When Sr3Pd6Ga2 (Im-3m) is calculated with r2SCAN, the R at λ = 450 nm is 43 %, the R at λ = 550 nm is 47 %, the R at λ = 633 nm is 57 % and the R at λ = 650 nm is 57 %.
When Ni$_4$SbAs (Imma) is calculated with r2SCAN, the R at λ = 450 nm is 47 %, the R at λ = 550 nm is 53 %, the R at λ = 633 nm is 58 % and the R at λ = 650 nm is 58 %.
We ran r2SCAN on PdAgZn5 (Imma) and found that its R at λ = 450 nm is 62 %, its R at λ = 550 nm is 61 %, its R at λ = 633 nm is 64 % and its R at λ = 650 nm is 65 %.
When LiTa3B8 (P6/mmm) is calculated with r2SCAN, the R at λ = 450 nm is 50 %, the R at λ = 550 nm is 49 %, the R at λ = 633 nm is 54 % and the R at λ = 650 nm is 57 %.
We ran r2SCAN on YRuP (Pnma) and found that its R at λ = 450 nm is 44 %, its R at λ = 550 nm is 42 %, its R at λ = 633 nm is 43 % and its R at λ = 650 nm is 44 %.
When SrCuZn$_2$ (R3m) is calculated with r2SCAN, the R at λ = 450 nm is 59 %, the R at λ = 550 nm is 65 %, the R at λ = 633 nm is 64 % and the R at λ = 650 nm is 65 %.
When FeRuRh2 (I4/mmm) is calculated with r2SCAN, the R at λ = 450 nm is 73 %, the R at λ = 550 nm is 76 %, the R at λ = 633 nm is 77 % and the R at λ = 650 nm is 77 %.
We ran r2SCAN on Sc6IrSb2 (P-62m) and found that its R at λ = 450 nm is 36 %, its R at λ = 550 nm is 36 %, its R at λ = 633 nm is 43 % and its R at λ = 650 nm is 45 %.